DFT results

We ran PBEsol+DMFT on a neutral As vacancy defect (v<sub>As</sub>) (next to 3 Ni) in As<sub>2</sub>CuNiSr<sub>2</sub> (space group P-6m2, No. 187) (cell size N<sub>atoms</sub> = 24) and found that its largest lasting moment of a d shell in the paramagnet is 0.193 μB and its largest instantaneous moment of a d shell is 0.925 μB.

We ran DFT-PBEsol on the (11-20) surface of Al2AsSb (space group P3m1) (10.4 Å film) and found that its calculated smallest direct gap is 1.235 eV.

When the (11-20) face of Al<sub>2</sub>C<sub>2</sub>Nb<sub>3</sub>Zr (space group P3m1, No. 156) (4.7 Å thick film) is calculated with DFT-HSE06, the work function is 3.66 eV.

When an Al atom occupying a Ge lattice site (Al<sub>Ge</sub>) in Co<sub>6</sub>Ge<sub>2</sub>Si (space group P-62m, No. 189) (1 in every 6 substituted) is calculated with PBEsol+DMFT, the largest lasting moment of a d shell in the paramagnet is 0.539 μB and the largest instantaneous moment of a d shell is 1.475 μB.

When the (100) surface of YTaO4 (space group Pmn21) (10.6 Å film) is calculated with r²SCAN+SOC (remark: doubtful: the cells may differ in a second way, such as a distortion that only some of them made, so their differences needn't come from the stated change), the surface energy is 0.81 J/m2.

We ran HISS+SOC on the (11-20) face of C<sub>2</sub>SSc<sub>4</sub>Se (space group P-6m2, No. 187) (8.6 Å thick film) (remark: doubtful: this k-mesh is coarse for a metal) and found that its electron affinity is 3.54 eV.

We ran DFT-PBEsol on the (100) face of NbPd<sub>2</sub> (space group I4/mmm, No. 139) (8.4 Å thick film) and found that its calculated band gap is 0.00 eV.

When a W atom occupying a Zr lattice site (W<sub>Zr</sub>) in Co<sub>2</sub>YZr (space group P4/mmm, No. 123) (1 in every 8 substituted) is calculated with r²SCAN+rVV10, the substitution energy is 1.41 eV.

We ran PET-OMat-S (machine-learned potential) on Ni substituting for Ti in TiSi2 (space group P3212) (1 in 9) and found that its substitution energy is 1.89 eV.

When the (10-11) face of ilmenite-type zinc metagermanate (space group R-3, No. 148) (12.4 Å thick film) is calculated with DFT-r2SCAN, the electron affinity is 4.94 eV.

When the (110) face of BaIn<sub>4</sub>Zn (space group Cmcm, No. 63) (13.5 Å thick film) is calculated with DFT-PBEsol, the surface energy is 0.62 J/m2.

When Co<sub>3</sub>MoNi<sub>4</sub> (space group I4/mmm, No. 139) is calculated with DFT-PBEsol (remark: without LO-TO splitting), the highest zone-center phonon is 272 cm-1.